At the r2SCAN+rVV10 level, the reaction Ge-O-H* + AlMe3 → Ge-O-AlMe2* + CH4 (next cycle's ligand exchange; following O-H* + GeCl4 → O-GeCl3* + HCl and then O-GeCl3* + H2O → O-GeCl2(OH)* + HCl and then O-GeCl2(OH)* + H2O → O-GeCl(OH)2* + HCl and then O-GeCl(OH)2* + H2O → O-Ge(OH)3* + HCl; the grafted Ge is bonded to one O of the surface) on (101) surface of α-cristobalite SiO2 with 4.9 Q³ silanols per nm² (1.63 nm² cell) shows an ε_HOMO of the starting slab relative to the vacuum level of -8.07 eV, an energy of the slab's lowest unoccupied state relative to the vacuum level before reaction of -1.61 eV and an out-of-plane dipole moment change per cell from the starting surface to the transition state (outward positive) of -0.20 e Å.